Simulation summary

| Crystal | Symmetry | System | Method | Remark | Result |
|---|---|---|---|---|---|
| InGaZnO4 | P2/m | vacancy on the Ga sublattice neighboring a H interstitial defect, with its cations ordered, in its lowest form at each charge | DD-r2SCAN | not checked against measurements | min eig(P_ij), elastic dipole tensor, q = -2, E_F − E_VBM = 0 (positive for expansion) -3.7 eV; middle of the three eigenvalues of the elastic dipole P, charge state q = -2, Fermi level pinned at the VBM, P > 0 for expansion 4.3 eV; elastic dipole tensor, max. principal value (q = -2, E_F at VBM, > 0 for expansion) 8.6 eV |
| fluorosilicate glass (SiOF) with 7% F (modelled as Si36F8O68) | - | reaction Si-F + H2O → Si-OH + HF of one molecule with one Si-F bond, at one 1.58 Å bond picked as typical, with the attacked Si bonded to F at 1.58, O at 1.60, O at 1.61 and O at 1.61 Å, and the leaving F to 1 Si | r2SCAN on r2SCAN+rVV10 geometries | not checked against measurements; the glass is a bond-switching model | initial-state energy (molecule next to the bond) referenced to the free gas and the bare glass 0.13 eV |
| the gas-phase dissociation SnClBr2⁻ → SnClBr⁻ + Br | - | - | ωB97M-V//ωB97X-D3(BJ) | not checked against measurements | dissociation energy D_0 3.69 eV |
| chlorine at a Σ3 (112)[1-10] symmetrical tilt grain boundary in face-centered cubic iridium | - | substituting for Ir, 5.52 solute atoms per nm² | PBEsol + spin-orbit coupling + Landauer transport | the same calculation in r2SCAN missed its lab check on pure metals' clean boundaries; may not be converged | increase in resistance-area product over the clean boundary 0.239 fΩ m²; resistance–area product (RA) 0.841 fΩ m²; average electron reflection coefficient 61.5 %; area-normalized Landauer conductance 0.7318 ×10¹⁵ S/m² |
| H-terminated Co(0001) with one H atom in every fcc hollow | - | reaction SiMe3(NMe2) → SiMe3* + NMe2* (with further changes of bonds; SiMe3(NMe2) = (dimethylamino)trimethylsilane), 0.84 nm² cell, gas at 10 Pa | transition-state theory on r2SCAN+rVV10 | this method missed its lab check on sticking probabilities; another reaction may be faster; with estimated vibrations | log10 of the first-order pre-exponential factor for reaction of the adsorbed species in s⁻¹ at 250 °C 12.7; log10 of the first-order rate constant for reaction of the adsorbed species, in s⁻¹, at 250 °C -10.5 |
| gas-phase ion-pair formation e⁻ + HfCl4(PMe3) → HfCl4⁻ + PMe3⁺ + e⁻ | - | - | B2GP-PLYP-D3(BJ)//ωB97X-D3(BJ) | not checked against measurements | thermodynamic energy threshold E_thr at 0 K 7.81 eV |
| TiSi2 | Fddd | free-standing wire, 1.21 nm across and running along [100],, with a the shortest axis and c the longest, 39 atoms per repeat, as Ti13Si26 | PBEsol on rescaled r2SCAN geometries | not checked against measurements; partly reconstructed from the ideal cut | energy per atom relative to the bulk crystal at 0 K 0.604 eV per atom; excess energy normalized by the nominal surface area at 0 K 2.10 J/m^2 |
| the gas-phase ion-pair formation e⁻ + IrI → Ir⁺ + I⁻ + e⁻ | - | - | ωB97M-V//ωB97X-D3(BJ) | not checked against measurements; a ground state's spin is unsure | thermodynamic energy threshold E_thr at 0 K 8.51 eV |